{"compound": "K3NbF8", "space_group": "P63mc, hexagonal", "method": "r2SCAN shifted to the HSE06 gap", "refractive index at 589 nm (across c)": 1.51, "refractive index at 589 nm (along c)": 1.52}
{"compound": "Pb10O4(BO3)3I3", "space_group": "Cc", "method": "r2SCAN shifted to the HSE06 gap", "refractive index at 589 nm (along a)": 2.28, "refractive index at 589 nm (perpendicular to the ab plane)": 2.34, "refractive index at 589 nm (along b)": 2.35}
{"compound": "Sr2InAlS5", "space_group": "Cmc21", "method": "r2SCAN shifted to the HSE06 gap", "refractive index at 589 nm (along a)": 2.40, "refractive index at 589 nm (along b)": 2.37, "refractive index at 589 nm (along c)": 2.37}
{"compound": "LuBi2O4I", "space_group": "P4/mmm", "method": "r2SCAN shifted to the HSE06 gap", "refractive index at 589 nm (across c)": 2.59, "refractive index at 589 nm (along c)": 2.51}
{"compound": "CmNbO4", "space_group": "P2/c, monoclinic", "method": "r2SCAN shifted to the HSE06 gap", "refractive index at 589 nm (at 9° from c)": 2.14, "refractive index at 589 nm (along b)": 2.17, "refractive index at 589 nm (nearly perpendicular to the bc plane)": 2.29}
{"compound": "Ba2AcPaAs4", "space_group": "P2/m, monoclinic", "method": "r2SCAN+rVV10 shifted to the HSE06 gap", "refractive index at 589 nm (at 3° from a)": 3.17, "refractive index at 589 nm (nearly perpendicular to the ab plane)": 3.29, "refractive index at 589 nm (along b)": 3.47}
{"compound": "C10H16N4O7Zn", "space_group": "P-1, triclinic", "method": "r2SCAN+rVV10 shifted to the HSE06 gap", "refractive index at 589 nm (at 30° from a)": 1.51, "refractive index at 589 nm (at 50° from b)": 1.78, "refractive index at 589 nm (at 30° from c)": 1.81}
{"compound": "RhPTe", "space_group": "P21/c, monoclinic", "method": "r2SCAN shifted to the HSE06 gap", "refractive index at 589 nm (at 36° from a)": 4.56, "refractive index at 589 nm (along b)": 5.13, "refractive index at 589 nm (at 50° from c)": 5.37}